{"compound": "tetragonal La-Ni-Sn compound LaNi₄Sn₂", "space_group": "I4/mcm", "method": "r2SCAN", "unscreened plasma energy of free electrons [eV]": 3.14, "least unscreened plasma energy over polarisations [eV]": 2.82, "lowest plasmon [eV]": 13.49, "sunlight absorbed by an opaque piece [%]": 46, "daylight through a 10 nm film [%]": 31, "width of hyperbolic range [eV]": 0.00}
{"compound": "CaScRuO6", "space_group": "P-31c", "method": "r2SCAN", "shear modulus [GPa]": 46.7, "Young's modulus [GPa]": 122, "Poisson ratio": 0.30, "density [g/cm³]": 4.02, "hydrostatic bulk modulus [GPa]": 89.9, "universal anisotropy index": 0.89}
{"compound": "tetragonal Mg-Ag-In compound Mg₅AgIn₈", "space_group": "I4̄", "method": "r2SCAN", "resistivity times mean free path along worst axis [×10⁻¹⁶ Ω m²]": 20.9}
{"compound": "monoclinic Ag₂CdSnSeS₃", "space_group": "Cm", "method": "r2SCAN+rVV10 shifted to the HSE06 gap", "refractive index at long wavelengths": 2.61, "electronic permittivity": 6.81, "refractive index at 589 nm": 2.75, "birefringence at long wavelengths": 0.104, "birefringence at 589 nm": 0.285, "onset of direct absorption at 1 per μm [eV]": 1.19}
{"compound": "monoclinic CaTi(PO₄)₂", "space_group": "C2/m", "method": "r2SCAN", "calculated band gap [eV]": 2.77}
{"compound": "tetragonal strontium gold silicide SrAu₂Si₂", "space_group": "I4/mmm", "method": "r2SCAN", "plasma frequency [eV]": 6.50, "rms Fermi velocity [×10⁵ m/s]": 8.96, "resistivity times mean free path [×10⁻¹⁶ Ω m²]": 10.9, "lowest plasma frequency [eV]": 4.55, "highest plasma frequency [eV]": 7.28, "resistivity times mean free path along best axis [×10⁻¹⁶ Ω m²]": 8.92}
{"compound": "monoclinic sodium silver sulfide NaAgS₅", "space_group": "P2/c", "method": "HSE06", "calculated least direct gap [eV]": 2.33, "calculated band gap with spin-orbit coupling [eV]": 2.30}
{"compound": "monoclinic potassium strontium neptunium oxide K₃Sr₂NpO₆", "space_group": "C2/m", "method": "r2SCAN", "energy above hull [meV/atom]": 0.0, "cohesive energy [eV/atom]": 4.97, "density [g/cm³]": 4.94, "formation energy with spin-orbit coupling [eV/atom]": -2.687}
{"compound": "monoclinic Au-Ga-Bi compound Au₄Ga₂Bi₃", "space_group": "C2/m", "method": "r2SCAN", "interband ε2 (0.5 eV)": 135, "interband ε2 (0.75 eV)": 87, "interband ε2 (1 eV)": 58, "interband ε2 (1.25 eV)": 45, "interband ε2 (1.5 eV)": 35, "interband ε2 (2 eV)": 27}
{"compound": "Cu7Ga", "space_group": "Fm-3m", "method": "r2SCAN", "elastic constant (C11) [GPa]": 193, "elastic constant (C12) [GPa]": 138, "elastic constant (C44) [GPa]": 86.7}
{"compound": "cubic silicon tetrafluoride", "space_group": "I4̄3m", "method": "r2SCAN+rVV10", "nearest neighbours (Si–F) [Å]": 1.56}
{"compound": "orthorhombic Cd₂GeAs₄", "space_group": "Pnma", "method": "r2SCAN", "hole mass (along c) [m_e]": 0.34, "hole mass (along b) [m_e]": 0.46, "hole mass (along a) [m_e]": 1.1}
{"compound": "trigonal lanthanum scandium copper silicide LaScCu₂Si₂", "space_group": "P3̄m1", "method": "r2SCAN", "mean Bader basin volume (La) [Å³]": 22.9, "mean Bader basin volume (Sc) [Å³]": 10.5, "mean Bader basin volume (Cu) [Å³]": 16.3, "mean Bader basin volume (Si) [Å³]": 22.1}
{"compound": "tetragonal Pt-Tl-Sn compound Pt₆TlSn", "space_group": "P4/mmm", "method": "r2SCAN", "states at the Fermi level per eV per atom of its element (Pt 5d)": 0.69, "states at the Fermi level per eV per atom of its element (Tl 6s)": 0.023, "states at the Fermi level per eV per atom of its element (Tl 6p)": 0.016, "states at the Fermi level per eV per atom of its element (Sn 5s)": 0.014, "states at the Fermi level per eV per atom of its element (Sn 5p)": 0.019}
{"compound": "monoclinic NpHCl₅", "space_group": "C2/c", "method": "r2SCAN+rVV10", "electron mass within layers [m_e]": 7.3, "electron density of states mass [m_e]": 11, "effective density of conduction states at 300 K [per cm³]": 9.4e+20, "distance to the next conduction band of its spin [eV]": 0.00, "distance to the conduction bottom of the other spin [eV]": 0.64, "hole mass [m_e]": 4.7}
{"compound": "tetragonal Hf-Ti-In compound HfTi₄In₃", "space_group": "P4/mmm", "method": "r2SCAN", "plasma frequency [eV]": 2.01, "rms Fermi velocity [×10⁵ m/s]": 2.18, "resistivity times mean free path [×10⁻¹⁶ Ω m²]": 28.6, "lowest plasma frequency [eV]": 1.53, "highest plasma frequency [eV]": 2.20, "resistivity times mean free path along best axis [×10⁻¹⁶ Ω m²]": 24.2}
{"compound": "monoclinic magnesium zinc silicide Mg₁₇Zn₁₁Si", "space_group": "Cm", "method": "r2SCAN", "plasma frequency [eV]": 3.67, "rms Fermi velocity [×10⁵ m/s]": 5.25, "resistivity times mean free path [×10⁻¹⁶ Ω m²]": 20.9, "lowest plasma frequency [eV]": 3.53, "highest plasma frequency [eV]": 3.78, "resistivity times mean free path along best axis [×10⁻¹⁶ Ω m²]": 19.6}
{"compound": "Mg4PdIn", "space_group": "I4/mcm", "method": "r2SCAN", "permittivity at 633 nm (ε1)": -22, "permittivity at 633 nm (ε2)": 12}
{"compound": "tetragonal Co-Ni-Ga compound CoNi₂Ga₄", "space_group": "I4/mmm", "method": "r2SCAN", "states at the Fermi level [per eV per atom]": 0.40}
{"compound": "rhombohedral Y-Ni-Rh-Ga compound YNiRh₂Ga₄", "space_group": "R3̄m", "method": "r2SCAN", "states at the Fermi level [per eV per atom]": 0.47}
{"compound": "hexagonal lanthanum rhodium boride LaRh₃B₂", "space_group": "P6/mmm", "method": "r2SCAN", "permittivity at 633 nm (ε1)": -2.0, "permittivity at 633 nm (ε2)": 17}
{"compound": "Mn5Ga2Si", "space_group": "I4/mmm", "method": "r2SCAN", "plasma frequency [eV]": 4.25, "rms Fermi velocity [×10⁵ m/s]": 4.49, "resistivity times mean free path [×10⁻¹⁶ Ω m²]": 13.0, "lowest plasma frequency [eV]": 3.92, "highest plasma frequency [eV]": 4.84, "resistivity times mean free path along best axis [×10⁻¹⁶ Ω m²]": 11.3}
{"compound": "V2Rh3Cu", "space_group": "Cmmm", "method": "r2SCAN + spin-orbit coupling", "orbital moments (spins along c, V) [μB]": -0.004, "orbital moments (spins along b, V) [μB]": -0.004}
{"compound": "monoclinic potassium yttrium plutonium selenide K₂YPuSe₄", "space_group": "P2/m", "method": "r2SCAN+rVV10 shifted to the HSE06 gap", "refractive index at 589 nm (nearly perpendicular to the ab plane)": 2.23, "refractive index at 589 nm (at 4° from a)": 2.52, "refractive index at 589 nm (along b)": 2.55}
{"compound": "orthorhombic barium europium mercury telluride BaEuHgTe₃", "space_group": "Cmcm", "method": "r2SCAN+rVV10", "energy of formation [eV per atom]": -1.41}
{"compound": "monoclinic CsScP₂Se₄S₃", "space_group": "C2", "method": "r2SCAN+rVV10 shifted to the HSE06 gap", "calculated onset above band gap [eV]": 0.15, "onset of direct absorption at 10 per μm [eV]": 3.21, "direct absorption at 589 nm [per μm]": 0.00, "efficiency of an ideal solar cell 0.5 μm thick by direct absorption [%]": 9.9}
{"compound": "orthorhombic cadmium zinc oxide Cd₃ZnO₄", "space_group": "Pmn2₁", "method": "r2SCAN", "elastic constant (C44) [GPa]": 21.8, "elastic constant (C55) [GPa]": 22.1, "elastic constant (C66) [GPa]": 19.2}
{"compound": "hexagonal Y-Ir-Al compound Y₁₀IrAl₃", "space_group": "P6₃/mmc", "method": "r2SCAN", "elastic constant (C11) [GPa]": 74.4, "elastic constant (C12) [GPa]": 42.8, "elastic constant (C13) [GPa]": 42.4, "elastic constant (C33) [GPa]": 99.5, "elastic constant (C44) [GPa]": 30.5}
{"compound": "La2CuSi", "space_group": "Amm2", "method": "r2SCAN", "magnetisation [T]": 0.099, "spin polarisation at Fermi level [%]": 31}
{"compound": "rhombohedral Mg-Zn-Sn compound Mg₄ZnSn", "space_group": "R3̄m", "method": "r2SCAN", "unscreened plasma energy of free electrons [eV]": 5.25, "lowest plasmon [eV]": 11.59, "sunlight absorbed by an opaque piece [%]": 40, "daylight through a 10 nm film [%]": 29, "width of hyperbolic range [eV]": 0.00, "mean interband ε2 from 800 to 2500 nm": 23}
{"compound": "cubic Ir-Be compound IrBe₅", "space_group": "F4̄3m", "method": "r2SCAN", "states at the Fermi level [per eV per atom]": 0.30}
{"compound": "monoclinic RaBiBS₄", "space_group": "C2/m", "method": "r2SCAN+rVV10 shifted to the HSE06 gap", "refractive index at 589 nm (at 35° from a)": 2.39, "refractive index at 589 nm (at 24° from c)": 2.66, "refractive index at 589 nm (along b)": 2.96}